{"compound": "LaOs2B2", "space_group": "Fddd", "system": "r2SCAN structure, axes a < b < c", "method": "LAK + Boltzmann transport with a constant mean free path", "remark": "the same calculation in r2SCAN missed its lab check; the mean Hall coefficient's sign depends on the scattering that is assumed; so anisotropic that a polycrystal's value can lie far from the mean", "normal Hall coefficient at 295 K (low field along a, negative for n-type conduction) [×10⁻¹⁰ m³/C]": -0.679, "low-field ordinary Hall constant at 295 K for a field applied along the b direction (positive if hole-like) [×10⁻¹⁰ m³/C]": 1.34, "R_H (ordinary, B → 0, B ∥ c, T = 295 K, negative if electron-like) [×10⁻¹⁰ m³/C]": 3.16, "directionally averaged low-field Hall coefficient R_0 at T = 295 K [×10⁻¹⁰ m³/C]": 1.27}
{"compound": "HfOsSi", "space_group": "Ima2", "system": "r2SCAN structure, axes c < a < b", "method": "PBEsol + Boltzmann transport with a constant mean free path", "remark": "the same calculation in r2SCAN missed its lab check; so anisotropic that a polycrystal's value can lie far from the mean", "normal Hall coefficient at 295 K (low field along a, negative for n-type conduction) [×10⁻¹⁰ m³/C]": 13.4, "low-field ordinary Hall constant at 295 K for a field applied along the b direction (positive if hole-like) [×10⁻¹⁰ m³/C]": 5.71, "R_H (ordinary, B → 0, B ∥ c, T = 295 K, negative if electron-like) [×10⁻¹⁰ m³/C]": -1.80, "directionally averaged low-field Hall coefficient R_0 at T = 295 K [×10⁻¹⁰ m³/C]": 5.76}
{"compound": "Ca2InN", "space_group": "Cmcm", "system": "r2SCAN structure, axes a < c < b", "method": "HSE06 + Boltzmann transport with a constant mean free path", "remark": "the same calculation in r2SCAN missed its lab check; so anisotropic that a polycrystal's value can lie far from the mean; numerically unsure, as it hardly conducts in one direction", "normal Hall coefficient at 295 K (low field along a, negative for n-type conduction) [×10⁻¹⁰ m³/C]": 8.07, "low-field ordinary Hall constant at 295 K for a field applied along the b direction (positive if hole-like) [×10⁻¹⁰ m³/C]": 6.18, "R_H (ordinary, B → 0, B ∥ c, T = 295 K, negative if electron-like) [×10⁻¹⁰ m³/C]": 38.7, "directionally averaged low-field Hall coefficient R_0 at T = 295 K [×10⁻¹⁰ m³/C]": 17.7}
{"compound": "InTaS2", "space_group": "P-6m2", "method": "r2SCAN + Boltzmann transport with electron-phonon scattering", "remark": "this method missed its lab check on Hall coefficients for a constant mean free path; so anisotropic that a polycrystal's value can lie far from the mean", "normal Hall coefficient at 295 K (low field along a, negative for n-type conduction) [×10⁻¹⁰ m³/C]": 5.34, "R_H (ordinary, B → 0, B ∥ c, T = 295 K, negative if electron-like) [×10⁻¹⁰ m³/C]": 1.41, "directionally averaged low-field Hall coefficient R_0 at T = 295 K [×10⁻¹⁰ m³/C]": 4.03, "phonon-limited Hall mobility at 295 K from direction-averaged transport coefficients [cm2/V·s]": 9.3}
{"compound": "Ir2P", "space_group": "Fm-3m", "system": "r2SCAN structure", "method": "LAK + Boltzmann transport with a constant mean free path", "remark": "the same calculation in r2SCAN missed its lab check; the lattice has imaginary phonons at 295 K in one or more functionals", "295 K ordinary Hall coeff. (low field, − for electrons, + for holes) [×10⁻¹⁰ m³/C]": 2.23}
{"compound": "BaPd2As2", "space_group": "I4/mmm", "system": "r2SCAN structure", "method": "LAK + Boltzmann transport with a constant relaxation time", "remark": "the same calculation in r2SCAN missed its lab check on Hall coefficients for a constant mean free path; a component's sign depends on the scattering that is assumed; so anisotropic that a polycrystal's value can lie far from the mean", "normal Hall coefficient at 295 K (low field along a, negative for n-type conduction) [×10⁻¹⁰ m³/C]": 0.934, "R_H (ordinary, B → 0, B ∥ c, T = 295 K, negative if electron-like) [×10⁻¹⁰ m³/C]": 1.39, "directionally averaged low-field Hall coefficient R_0 at T = 295 K [×10⁻¹⁰ m³/C]": 1.09}
{"compound": "HfGa2", "space_group": "I41/amd", "system": "r2SCAN structure", "method": "PBEsol + Boltzmann transport with a constant mean free path", "remark": "the same calculation in r2SCAN missed its lab check; a component's sign depends on the scattering that is assumed", "normal Hall coefficient at 295 K (low field along a, negative for n-type conduction) [×10⁻¹⁰ m³/C]": 0.063, "R_H (ordinary, B → 0, B ∥ c, T = 295 K, negative if electron-like) [×10⁻¹⁰ m³/C]": 2.24, "directionally averaged low-field Hall coefficient R_0 at T = 295 K [×10⁻¹⁰ m³/C]": 0.790}
{"compound": "Cd3In", "space_group": "Pm-3m", "system": "r2SCAN structure", "method": "r2SCAN with spin–orbit coupling + Boltzmann transport with a constant mean free path", "remark": "the same calculation in r2SCAN missed its lab check; the lattice has imaginary phonons at 295 K in one or more functionals", "295 K ordinary Hall coeff. (low field, − for electrons, + for holes) [×10⁻¹⁰ m³/C]": -0.206}
{"compound": "rock-salt silver fluoride", "system": "r2SCAN structure", "method": "r2SCAN + Boltzmann transport with a constant mean free path", "remark": "this method missed its lab check; its Fermi surface is small, so slight doping could change this greatly; it has a gap, or nearly one, in some functional, so may be no metal; the lattice has imaginary phonons at 295 K in one or more functionals; the bands' parts of the mean Hall coefficient nearly cancel, so unequal scattering could change even its sign", "295 K ordinary Hall coeff. (low field, − for electrons, + for holes) [×10⁻¹⁰ m³/C]": -146}
{"compound": "BaSn", "space_group": "Cmcm", "system": "r2SCAN structure, axes c < a < b", "method": "HSE06 + Boltzmann transport with a constant mean free path", "remark": "the same calculation in r2SCAN missed its lab check; the mean Hall coefficient's sign depends on the scattering that is assumed; so anisotropic that a polycrystal's value can lie far from the mean", "normal Hall coefficient at 295 K (low field along a, negative for n-type conduction) [×10⁻¹⁰ m³/C]": -60.0, "low-field ordinary Hall constant at 295 K for a field applied along the b direction (positive if hole-like) [×10⁻¹⁰ m³/C]": 39.7, "R_H (ordinary, B → 0, B ∥ c, T = 295 K, negative if electron-like) [×10⁻¹⁰ m³/C]": -58.0, "directionally averaged low-field Hall coefficient R_0 at T = 295 K [×10⁻¹⁰ m³/C]": -26.1}
{"compound": "Re3As7", "space_group": "Im-3m", "system": "r2SCAN structure", "method": "LAK + Boltzmann transport with a constant mean free path", "remark": "the same calculation in r2SCAN missed its lab check; the mean Hall coefficient's sign depends on the scattering that is assumed", "295 K ordinary Hall coeff. (low field, − for electrons, + for holes) [×10⁻¹⁰ m³/C]": 10.7}
{"compound": "ditantalum nitride", "space_group": "P-3m1", "system": "r2SCAN structure", "method": "HSE06 + Boltzmann transport with a constant relaxation time", "remark": "the same calculation in r2SCAN missed its lab check on Hall coefficients for a constant mean free path", "normal Hall coefficient at 295 K (low field along a, negative for n-type conduction) [×10⁻¹⁰ m³/C]": -1.23, "R_H (ordinary, B → 0, B ∥ c, T = 295 K, negative if electron-like) [×10⁻¹⁰ m³/C]": -1.36, "directionally averaged low-field Hall coefficient R_0 at T = 295 K [×10⁻¹⁰ m³/C]": -1.27}